## BaZn3Al4 in P4/mmm, Si_Al, 1 in 16
hybrid DFT (HSE06) results
remark: doubtful
substitution energy E_sub: 0.35 eV

## hafnium trisulphide in P21/m, Ce_Hf, 1 in 12
optB88-vdW results
remark: doubtful: it includes the strain energy of another functional's geometry
substitution energy E_sub: -0.31 eV

## YRh2Sn in I4/mmm, Ga_Sn, 1 in 8
hybrid DFT (HSE06) results
remark: doubtful: it includes the strain energy of another functional's geometry
substitution energy E_sub: 0.07 eV

## Pu2Ir in P31m, Cu_Ir (site 2 of 2), 1 in 9
DFT (r2SCAN) results
remark: doubtful: it includes the strain energy of another functional's geometry
substitution energy E_sub: 1.71 eV

## SrPd4Al8 in C2/m, Pt_Pd, 1 in 8
r²SCAN+SOC results
remark: doubtful: it includes the strain energy of another functional's geometry
substitution energy E_sub: -0.49 eV

## HfWSi in Pnma, Li_W, 1 in 8
DFT-LDA results
remark: doubtful: it includes the strain energy of another functional's geometry
substitution energy E_sub: 0.81 eV

## PtPdGe4 in R-3m, Au_Pt, 1 in 4
N12 results
substitution energy E_sub: 1.38 eV

## Ta2WCN2 in P1, S_N (site 2 of 2), 1 in 12
hybrid DFT (HSE06) results
substitution energy E_sub: 3.49 eV